Computed values

When a neutral Bi atom on Si's site in H-covered Si(001)-2×1, strained by −3.0% in its plane (2.22 nm² cell) is calculated with HSE06-D3(BJ)//r2SCAN+rVV10 (remark: r2SCAN+rVV10 missed its lab check; a state is metallic, and so sensitive to the k-mesh; its electronic state is in doubt), the segregation energy from the ninth atomic layer to the top atomic layer, with that site's H gone to the gas as ½ H2 (negative if favourable) is -1.80 eV.